Simulation summary

Calculations on NbWO4 (Cmmm) (+3% biaxial strain in the (001) plane) with LAK yield a density of states within about 0.2 eV of the Fermi level of 0.492 states/eV per atom.
With r2SCAN+rVV10, we obtain for tetragonal ordered Sr0.5Ba0.5ZrO3 (No. 123) a volume of 14.5 Å³/atom.